Q: What does DFT-r2SCAN give for TaCoB4 (space group P6/mmm)?
A: The tantalum 5d occupation number per atom is 3.9, the normalized first moment of the occupied Ta 5d projected density of states about EF is -5.31 eV, the cobalt 3d occupation number per atom is 7.9, the normalized first moment of the occupied Co 3d projected density of states about EF is -2.55 eV, the boron 2p occupation number per atom is 2.6 and the normalized first moment of the occupied B 2p projected density of states about EF is -6.73 eV.

Q: What does DFT-HSE06 give for La2RhCu3Sb4 (space group P-4m2)?
A: The calculated energy gap is 0.0 eV.

Q: What does r²SCAN+U+rVV10 give for NH4Ni(HCO2)Cl2 (space group C2/c)?
A: The rigidity modulus is 10.7 GPa, the E is 28.5 GPa, the Poisson's ratio is 0.33, the theoretical density is 2.36 g/cm3, the bulk modulus is 20.4 GPa and the AU is 4.0.

Q: What does DFT-r2SCAN give for SrYIO6 (space group P-31c)?
A: The yttrium 4d occupation number per atom is 1.1, the band center ε_4d − E_VBM of occupied Y states is -2.40 eV, the iodine 5p occupation number per atom is 1.4, the band center ε_5p − E_VBM of occupied I states is -5.62 eV, the oxygen 2p occupation number per atom is 5.0 and the band center ε_2p − E_VBM of occupied O states is -1.84 eV.

Task: estimate the DFT-r2SCAN result for ZrCo2GaAl4 (space group I4/mmm).
Answer: gallium 4p occupation number per atom 2.1, normalized first moment of the occupied Ga 4p projected density of states about EF -3.23 eV, aluminum 3p occupation number per atom 2.2 and normalized first moment of the occupied Al 3p projected density of states about EF -3.94 eV

Q: What does DFT-r2SCAN give for Ba2InGa3 (space group Fmmm)?
A: The intensity reflection coefficient at 450 nm is 45 %, the intensity reflection coefficient at 550 nm is 31 %, the intensity reflection coefficient at 633 nm is 31 % and the intensity reflection coefficient at 650 nm is 38 %.

Task: estimate the DFT-r2SCAN result for NaYP2S6 (space group P-1).
Answer: hole eff. mass (42° from ab-plane normal) 1.1 m₀, hole effective mass at 46° from the a axis 2.6 m₀ and hole mass 35° off the (010) normal 9.4 m₀

Q: What does DFT-r2SCAN give for La2ScRh4P3 (space group P-4m2)?
A: The shortest Rh–P distance is 2.40 angstrom, the shortest Sc–Rh distance is 2.61 angstrom and the shortest La–P distance is 3.09 angstrom.

Task: estimate the DFT-r2SCAN result for ordered Ta0.5Nb0.5RhSn (space group Pm).
Answer: Pugh's ductility index (B/G) 2.39, longitudinal wave velocity 5.18 km/s, transverse wave speed cT 2.68 km/s, Debye-averaged speed of sound 3.00 km/s, characteristic Debye temperature Θ 332 K and κph,min 0.81 W m-1 K-1

Q: What does r²SCAN+rVV10 give for La6P2Te3S (space group C2/m)?
A: The DOS at EF with SOC is 0.41 per eV per atom.

Q: What does DFT-r2SCAN give for SrMg9Au2 (space group I41/amd)?
A: The formation enthalpy is -0.3 eV per atom.

Q: What does DFT-r2SCAN give for Y4RhGa (space group C2/c)?
A: The electronic DOS at the Fermi energy is 0.64 per eV per atom.

Q: What does r²SCAN+rVV10 give for Bi2SnSe4 (space group Cmcm)?
A: The mean atomic volume is 29 Å³/atom.

Q: What does r²SCAN+rVV10 shifted to the HSE06 gap give for C16H16N2 (space group Cc)?
A: The direct optical absorption onset E_onset at 1 μm⁻¹ is 3.85 eV, the calculated energy difference ΔE (absorption onset minus band gap) is 0.04 eV, the direct optical absorption onset E_onset at 10 μm⁻¹ is 3.89 eV, the α at 589 nm (direct transitions only) is 0.00 per μm and the ideal solar cell efficiency η (thickness L = 0.5 μm, direct absorption) is 0.2 %.

Task: estimate the DFT-r2SCAN result for LaNiPd (space group Immm).
Answer: formation enthalpy -0.5 eV per atom

Task: estimate the DFT-r2SCAN result for SrYGe3 (space group Cmcm).
Answer: mean atomic volume 25 Å³/atom

Task: estimate the r²SCAN+rVV10 result for (HBr)2(HI) (space group Cmc21).
Answer: electron effective mass mn* (density of states) 1.2 m₀, NC (300 K) 3.4e+19 per cm³, energy difference between the first and second conduction bands 0.73 eV, hole effective mass mh* 0.76 m₀, density-of-states mass md* for holes 4.9 m₀ and effective density of states at the valence band edge at 300 K 2.8e+20 per cm³

Q: What does r²SCAN+U give for Tl2BiFeO6 (space group C2/c)?
A: The bismuth 6p occupation number per atom is 1.4, the band center ε_6p − E_VBM of occupied Bi states is -3.48 eV, the iron 3d occupation number per atom is 5.6, the band center ε_3d − E_VBM of occupied Fe states is -5.84 eV, the oxygen 2p occupation number per atom is 5.0 and the band center ε_2p − E_VBM of occupied O states is -2.47 eV.

Task: estimate the r²SCAN+rVV10 result for Rb2AgU3Se8 (space group Cm).
Answer: mean atomic volume 34 Å³/atom

Task: estimate the r²SCAN+rVV10 shifted to the HSE06 gap result for Cs4U3NpS12 (space group Im-3m).
Answer: long-wavelength limit of the optical refractive index n∞ 2.92, clamped-ion dielectric permittivity ε(∞) 8.50, real refractive index (589 nm) 2.56, direct optical absorption onset E_onset at 1 μm⁻¹ 1.42 eV, calculated energy difference ΔE (absorption onset minus band gap) 0.09 eV and direct optical absorption onset E_onset at 10 μm⁻¹ 1.52 eV

Q: What does r²SCAN+rVV10 give for C30H14F10 (space group P-1)?
A: The conduction-band effective mass is 0.65 m₀.

Q: What does DFT-HSE06 give for KFeScS3 (space group P21/m)?
A: The calculated minimum vertical gap between the valence and conduction bands is 1.72 eV.

Task: estimate the r²SCAN+rVV10 shifted to the HSE06 gap result for Na2Mg2BiAs (space group P4mm).
Answer: long-wavelength limit of the optical refractive index n∞ 2.98, clamped-ion dielectric permittivity ε(∞) 8.88, real refractive index (589 nm) 3.54, birefringence in the long-wavelength limit 0.091, Δn(589 nm) 0.297 and direct optical absorption onset E_onset at 1 μm⁻¹ 1.03 eV

Task: estimate the DFT-r2SCAN result for Cu2IrO6 (space group Pnnm).
Answer: bare plasma frequency ωpl 1.83 eV, vF,rms 1.58 ×10⁵ m/s, resistivity–mean free path product (ρλ) 25.9 ×10⁻¹⁶ Ω m², minimum plasma frequency 1.29 eV, largest principal value of ωp 2.39 eV and ρ × λ (best axis) 15.5 ×10⁻¹⁶ Ω m²